Calculated properties

[r²SCAN+rVV10] trigonal Ge2 Hf1 N4 (P3̄m1): net magnetic moment μ = 0.00 μ_B/atom